Simulation summary

| crystal | symmetry | case | method | remark | result |
|---|---|---|---|---|---|
| crystalline InAlP₂ (P-4m2) with 6.8×10²⁰ cm⁻³ of Mg impurities at 6.25% Al-site occupancy | - | ordered alloy, periodic array of neutral dopants, at the undoped r2SCAN lattice, no spin-orbit coupling | LAK on r2SCAN geometries | not checked against measurements | M_rms·V_cell for dopant scattering of holes (q = 0.55 Å⁻¹, states 0.19 eV from E_v) 37 eV Å³ |
| reaction AlH(Me-amd)* → Al(Me-amd)* + H* on Al/Cu-terminated η2-CuAl(001) (axes b < c < a) | - | Me-amd: N,N'-dimethylacetamidinate | RPBE//rev-vdW-DF2 | the barrier may be too low, as DFT didn't follow the whole path | activation energy (E_a) relative to the adsorbed reactant state 1.13 eV |
| zinc-blende SiC | - | Si-site vanadium, net spin 0 μB at charge +1 and 1 μB at charge 0 | DD-r2SCAN | such values missed their lab check | photon energy of vertical emission on electron capture at charge +1, if radiative 0.94 eV; vertical optical transition energy for electron ionization at q = 0 1.65 eV; E_em^vert (h⁺ capture, initial q = 0) 0.95 eV; vertical photoionisation energy for hole release from charge state +1 1.66 eV |
| SiO2 on Si0.75Ge0.25(001) strained to Si | - | Si dangling bond (backed by two Si and one Ge, a model of the Pb1 centre) near the interface, 1.0 Å into the Si0.75Ge0.25 from interface 1, total charge 0, reaction: Si-H + HCl → Si-Cl + H2 | RPBE | one path at one site in one model; not checked against measurements | forward activation energy 1.05 eV; reverse barrier 0.79 eV; ΔE = E_final − E_initial 0.26 eV |
| Si(100)-2×1 surface saturated with H–Si–Si–OH dimers, all oriented the same way within a row | - | N atom (in a molecule with no bond to the surface; bonded to H and 2 C) of intact adsorbed imidazole, coverage 0.85 per nm² | HSE06 ΔSCF on r2SCAN+rVV10 geometries | the surface is metastable, as it has a lower form | BE(N 1s) relative to E_vac of the surface prior to adsorption (single-line experimental calibration) 406.21 eV |
| gaseous TaH2I3 | - | - | ωB97X-D3(BJ) | - | electric dipole magnitude 0.77 D |
| substitutional Pt on the Ta site in amorphous TaC | - | mean over sites | RPBE on r2SCAN geometries | not checked against measurements; a learned potential made the glass; other atoms move most in some hops; some hops don't start from their lowest state; only 2 sites gave a value; sites were chosen for an easy hop of the host's atom | excess activation energy of vacancy-mediated hopping over Ta's own (hop barrier difference less vacancy binding) -1.11 eV |
| rutile-structured TiO₂ with Ti-site co-substitution of 2 Ga and 1 Mo per 16-f.u. supercell | - | lowest arrangement found, stress-free, space group Cm, the ideal rutile cell's axes a ≤ b | PBEsol | not checked against measurements; functionals disagree on whether it's polar; undoped rutile TiO2 comes out much too soft; includes local shifts around the defects | mean Ti polar displacement along the a axis 0.008 angstrom; mean polar displacement Δ_Ti along b 0.008 angstrom; mean Ti polar displacement along the c axis 0.026 angstrom |
| Si diffusion along the Mo(110)/Ti-terminated TiN(111) coincidence interface | - | matched at 14:13 surface cells, rotated by 0.8°, TiN strained by 0.2% and -2.7% | r²SCAN | this method missed its lab check; an idealized interface; may depend on the cell's width | change in diffusion activation energy from bulk to boundary (direction of lowest activation energy) -0.26 eV; activation energy of the triple product sδD_gb minus that of bulk diffusion (easiest direction) -0.71 eV |
| gas-phase reaction Ru(cyclo[CHCHCHCHN])(EtCp) + Si(NH2)4 → Ru(cyclo[CHCHCHCHN])(NH2) + Si(NH2)3(cyclo[C(CH2CH3)CHCHCHCH]) | - | second reactant: a molecular model of an amino group; surface modeled: silicon nitride | ωB97X-D3(BJ) | - | entropy change at 298 K and 1 bar from the separated reactants to the singlet activated complex of step 2 of 2 -203.0 J/(mol K); ZPE contribution to ΔH‡ referenced to infinitely separated reactants (singlet channel, step 2 of 2) 6.5 kJ mol⁻¹ |
| HCOOH* dissociation to HCOO* + H* on Br/Mo(321) with 6.3 Br atoms/nm² | - | 1.11 nm² cell | harmonic transition-state theory on RPBE//rev-vdW-DF2 | - | log10(k_rev/s⁻¹) at 300 °C, per site at unit coverages 1.2 |
| bare (110) surface of In₀.₅Ga₀.₅As | - | etch step *Ga + *AsH2 + HBr(g) → *Ga-Br + AsH3(g) (HBr turning AsH2 into AsH3, with its Br going to Ga; once the site has reacted with 2 HBr), 1.46 nm² cell | rev-vdW-DF2//r2SCAN+rVV10 | not checked against measurements; other bonds change too; the alloy is an ordered stand-in | ΔE_r for the most favorable site identified (isolated reactants → isolated products) -0.91 eV |
| an In vacancy near the interface of Al2O3 on In0.5Ga0.5As(110) | - | 2.6 Å into the In0.5Ga0.5As from interface 2, the lower (110) face of In0.5Ga0.5As against Al2O3, at a site bonded to 4 As | HSE06 | one site in one model; includes a wider rearrangement of the stack; the carrier is trapped on other atoms nearby; the defect moves or rebonds away from this site; not converged with the cell's size; a charge may be bound only by the small cell; an unsure charge correction; this method missed its lab check | effective Hubbard correlation energy U of the defect at charge -2 -0.51 eV |
| [VO(C₂O₄)(H₂O)₃] in aqueous solution | - | distorted octahedral, doublet, ligand bound by 2 carboxyl O; ligand, in any protonation state: oxalate | ωB97M-V/SMD//B3LYP-D4 with no outer waters | - | HOMO energy -9.746 eV; energy of the lowest unoccupied molecular orbital (which may be diffuse) 0.274 eV; continuum solvation energy -290.5 kJ mol⁻¹; dipole magnitude 24.88 D |
| SiH₄* ⟶ SiH₃* + H* on a 7.6 nm⁻² Si-precovered, Si-terminated IrSi(011) surface (b < a < c) | - | 1.57 nm² cell | RPBE//rev-vdW-DF2 | not checked against measurements | reaction energy with each species adsorbed separately -0.95 eV |
| AlN | - | Al-site Mo, charge 0, spin 1/2, about Cs symmetry, nucleus: Al with 4 N at 1.87 to 1.91 Å, 2.84 Å from the atom with the most spin, mean of 2 alike | PBEsol on HSE06 geometries | the ground state is unsure; the isotropic part lacks core polarization | isotropic component of the aluminum-27 hyperfine interaction 24.2 MHz; ²⁷Al dipolar hyperfine coupling b (A_∥ = a_iso + 2b) 0.86 MHz |
| Aurivillius-phase SrBi₂Ta₂O₉ | Cmc2₁, orthorhombic | Bi-site In | DD-RSH-CAM | a further charge may be stable; a lower state may be missing | lowest stable charge state q -2 e |
| LiF(100) surface | - | ligand transfer F* + NbCl5 → Cl* + NbFCl4, which hands Cl to a top Li atom (originally bonded to 5 F), 1.18 nm² cell | HSE06-D3(BJ)//r2SCAN+rVV10 | r2SCAN+rVV10 missed its lab check on barriers; a higher saddle may lie on the way; a lower path may exist | E_a from the adsorbed state 0.83 eV; TS energy relative to separated reactants -0.75 eV; E_a,rev (from the adsorbed products) 0.62 eV; overall activation energy with desorption included, taken as the largest climb from any state to a later one 1.54 eV |
| Au on Ta's site in amorphous Ir45Ta55 | - | mean over sites | RPBE on r2SCAN geometries | not checked against measurements; a learned potential made the glass; only 2 sites gave a value | formation energy of the substitutional atom, bulk Au and Ta references 0.92 eV |
| baddeleyite-type HfO₂ | - | H–W defect pair (Hᵢ–W_Hf), charge +1, spin 1, about C1 symmetry, nucleus: Hf with 7 O at 2.04 to 2.25 Å, 3.36 Å from the atom with the most spin, the higher in isotropic coupling's size of 2 such | HSE06 | hardly checked against measurements for such a metal; the isotropic part lacks core polarization | smallest-magnitude principal value of the ¹⁷⁷Hf hyperfine tensor 8.83 MHz; hafnium-177 hyperfine interaction tensor eigenvalue with the middle absolute value 9.40 MHz; largest-magnitude principal value of the ¹⁷⁷Hf hyperfine tensor 10.1 MHz |
| SiH₂I₂* ⟶ SiHI₂* + H* on a 15.8 nm⁻² Si-precovered, Si-terminated PtSi(011) surface (b < a < c) | - | 1.58 nm² cell | r2SCAN+rVV10//rev-vdW-DF2 | the same calculation in rev-vdW-DF2 missed its lab check on clean surfaces' barriers; the surface itself rearranges; the layer rearranges into a lower form than its reference; an adsorbed state may be short-lived; the search may have missed a lower arrangement of the layer | reverse activation barrier from the separately adsorbed products 1.75 eV |
| the transition state of the gas-phase protolysis WF6 + CH3C(O)OH → W(CH3C(O)O)F5 + HF | - | singlet path | ωB97X-V | - | modulus of the imaginary frequency ω‡ 104 1/cm; net Hirshfeld charge on the first reactant moiety -0.13 e |
| the aqueous cleavage of the Si-H bond of SiH3-H by HF2⁻ with NH4⁺ | - | 3 further explicit waters, etchant at 1 mol/L, its parts already together, associative path | LC-ωPBE-D3(BJ)/SMD//B3LYP-D4 | this method missed its lab check | ΔG‡ at 25 °C (maximum rise in G from the reactants or any prior minimum) 73.8 kJ mol⁻¹; log10 of the Eyring rate constant per bond (s⁻¹) at 25 °C and 1 M preassociated etchant -0.1 |
| amorphous multicomponent oxide with In, Ga and Zn cations in a mole ratio of 2:1:1 | - | O atom (neighbours Zn at 1.94 Å (which has 4 O), In at 2.05 Å (4 O), In at 2.12 Å (5 O); 2.82 Å from the defect) at an O vacancy with one H 3.2 Å away (charge 0; as H on metal; the missing O was bonded to 2 Ga and 1 Zn; the metals nearest to the vacant site are Ga at 1.8 Å, In at 1.9 Å, Zn at 1.9 Å, Ga at 3.2 Å and Ga at 3.3 Å) | LAK on r2SCAN geometries | not checked against measurements; a learned potential made the glass; this form is never the stable one in HSE06 | A_iso(¹⁷O) -70.0 MHz; ¹⁷O hyperfine tensor eigenvalue closest to zero -54.0 MHz; principal ¹⁷O hyperfine coupling constant of intermediate magnitude -54.0 MHz; largest-magnitude principal value of the ¹⁷O hyperfine tensor -101 MHz |
| α-quartz SiO2 | P3221 | Zr on Si's site next to Zr on Si's site, charge -1, spin 1/2, about C1 symmetry, nucleus: O with 1 Si at 1.59 Å and 1 Zr at 1.97 Å, 4.64 Å from the atom with the most spin | HSE06 | a lower, rearranged state exists | isotropic part of the ¹⁷O hyperfine tensor -14.8 MHz; axial component of the ¹⁷O hyperfine tensor, (A∥ − A_iso)/2 -3.16 MHz; ¹⁷O C_Q -2.79 MHz; η 0.10; Voronoi spin population of the atom 0.020 electrons; s-orbital spin population in the atom's PAW sphere 0.002 electrons |
| adsorbate-free W(110) | - | surface W atom (bonded to 10 W, and to C and Al of the adsorbate; 0.1 Å above the adsorbate-free surface's top heavy atom; one of 2 alike) beside intact adsorbed AlMe3, coverage 0.88 per nm² | r2SCAN ΔSCF on r2SCAN+rVV10 geometries | its lab check passed, but had no case like this; at best metastable, as a reacted form is lower | W 4f7/2 core-level binding energy relative to E_F (calibrated against one experimental peak) 31.23 eV; W 4f7/2 core-level shift with respect to the substrate line -0.16 eV; initial-state component of the W 4f7/2 binding energy shift with respect to the substrate line 0.01 eV; screening component of the substrate-referenced tungsten 4f7/2 binding-energy shift -0.17 eV |
| Re/o-ZrO₂/Re stack in short circuit ((111)-oriented Pca2_1 film, (0001)-oriented metal) | - | 6 cation planes thick, hcp Re strained to fit the film, abrupt single-domain model, polarization counted from cubic fluorite | r2SCAN+rVV10 | the same calculation in HSE06 missed its lab check | n-type Schottky barrier with polarisation pointing away from the interface 1.39 eV; electron injection barrier at the electrode to which the polarization points 1.18 eV; φ_Bp at the interface where P points from the electrode into the film 2.99 eV; E_F − E_V at the interface that the polarisation points towards 3.21 eV |
| decomposition of surface-bound SiH₃Cl to surface-bound SiH₃ and Cl on Si-terminated CoSi₂(111) bearing an Cl precoverage of 9.9 per nm² | - | 1.12 nm² cell | RPBE//rev-vdW-DF2 | the surface itself rearranges; the layer has a lower arrangement that the search missed; the saddle has no imaginary mode on a rigid slab; the layer rearranges into a higher form than its reference, and a lower one may exist; may include a further rebuilding of the surface; DFT didn't follow the whole path; the reactant is unbound in this method, so this means little | activation energy (E_a) relative to the adsorbed reactant state 5.19 eV |
| hydroxylated anatase TiO2(001), with 4.7 terminal OH per nm² | - | Ti atom (in F3Ti; bonded to 3 F, and to 2 O of the surface) of the adsorbed product of the step O-H* + TiF4 → O-TiF3* + HF, coverage 0.78 per nm² | r2SCAN on r2SCAN+rVV10 geometries | the real surface's full reconstruction is left out; the product may have lower forms; less sure, as electrons probably drifted into a level that the hole pulls down | final-state Bader charge of Ti, including the core-hole charge 2.23 e; gain in QTAIM electron population of the adsorbate due to the core hole (exaggerates the charge transfer) 0.60 |
| grain boundary diffusion of Cu along the Σ7 (321)[-111] symmetric tilt boundary in fcc Rh | - | - | r²SCAN | this method missed its lab check | energy of substitutional Cu above the most favourable Cu configuration there 0.00 eV; ΔE(Cu_Rh–V_Rh) vs. the lowest-energy Cu configuration there 1.01 eV; energy difference between the Cu interstitial or interstitialcy and the most stable state of Cu there 0.86 eV |
| Si₃H₈(ads) on TaSi₂(10-12) (Si-term., 3.9 N(CH₃)₂/nm² preadsorbed) | - | 1.53 nm² cell | rev-vdW-DF2 | this method missed its lab check on clean surfaces; an adsorbed state may be short-lived; it may split as it lands | adsorption energy, with more negative values meaning stronger binding -0.44 eV |
| tetragonal Zn₂SnO₄ | P4₁22, tetragonal | Sn-site Pd | DD-RSH-CAM | less sure for a partly filled d or f shell; the host's gap may be too wide | (0/1+) thermodynamic transition level above the valence band edge 1.47 eV; (0/1+) thermodynamic transition level below the conduction band edge 3.31 eV; (1-/0) thermodynamic transition level above the valence band edge 3.72 eV; (1-/0) thermodynamic transition level below the conduction band edge 1.06 eV; (2-/1-) thermodynamic transition level above the valence band edge 4.25 eV; (2-/1-) thermodynamic transition level below the conduction band edge 0.53 eV |